When BaMg2PNO8 (space group P3) is calculated with rSCAN (remark: doubtful: the cell and its end members may not have kept one structure), the excess enthalpy over a mechanical mixture of P-3 BaMg2P2O8 and P-3 BaMg2N2O8 is 16.93 meV per atom.